With r2SCAN, we obtain for monoclinic SrSi₄O₉ (space group C2, monoclinic) a D_calc of 3.731 g/cc, a mean distance to the closest neighbouring atom of 1.699 Å, a cell parameter a of 6.988 Å, a lattice parameter b of 11.03 Å, a lattice parameter c of 4.367 Å and a ∠(a, c) of the conventional cell of 114.5 deg. Calculations on cubic CuRh₂Si (space group Fm-3m, cubic) with PBEsol (remark: without LO-TO splitting) yield a highest optical phonon frequency at Γ of 269 cm^-1. With PBEsol, we obtain for Hf3TiZr4N2 (space group Fmmm) a K0 of 151 GPa. Calculations on monoclinic Zr₅HfMg₃ (space group Cm, monoclinic) with r2SCAN yield a polycrystalline longitudinal elastic wave velocity vl of 4.902 km/s, a transverse wave speed cT in a polycrystalline solid of 2.865 km/s and a Debye temperature (elastic) of 330.9 K. Calculations on Ni3Ga2Ge (space group P-3m1) with SevenNet-0 (machine-learned potential) yield a cell volume per atom of 12.5 Å3/atom. With HSE12, we obtain for monoclinic PbIn₄ (space group C2/m, monoclinic) a calculated band gap Eg of 0.00 eV. Calculations on rhombohedral ordered AlTe₀.₂₅Se₀.₂₅S₀.₅ (space group R3m, rhombohedral) with rVV10 (remark: without LO-TO splitting) yield a highest optical phonon frequency at Γ of 446 cm^-1. Calculations on tetragonal In₂Zn₂LuY₃ (space group I4mm, tetragonal) with PBEsol yield a polycrystalline longitudinal elastic wave velocity vl of 4.065 km/s, a transverse wave speed cT in a polycrystalline solid of 2.299 km/s and a Debye temperature (elastic) of 266.8 K. Calculations on trigonal Pb₂Cu₂ScCa (space group P-3m1, trigonal) (+1.5% biaxial strain in the (0001) plane) with r2SCAN yield a cell parameter a of 4.571 Å, a lattice parameter c of 7.393 Å, a D_calc of 7.778 g/cc, a mean distance to the closest neighbouring atom of 2.825 Å, a minimum distance from Ca to its nearest neighbors of 3.306 Å and a longest Ca bond length in the first coordination shell of 3.696 Å. Calculations on rhombohedral ordered InP₀.₈Sb₀.₂ (space group R3m, rhombohedral) with r2SCAN yield a formation energy from the elements of -0.31 eV atom⁻¹. Calculations on trigonal MoVP₂ (space group P-3m1, trigonal) with r2SCAN yield a DOS within ~0.2 eV of EF of 0.430 states/eV per atom, an average vF of 3.966 10⁵ m/s, an isotropically averaged Drude plasma energy of 4.048 eV, an in-plane Drude plasma frequency of 3.617 eV, a Drude plasma frequency for light polarized along c of 4.795 eV and a bulk resistivity × MFP, directional mean of 14.56 10⁻¹⁶ Ω m². With r²SCAN+D3(BJ)-ATM, we obtain for monoclinic ordered HfZrGe₀.₅Si₀.₅ (space group C2, monoclinic) a cell volume per atom of 19.1 Å3/atom.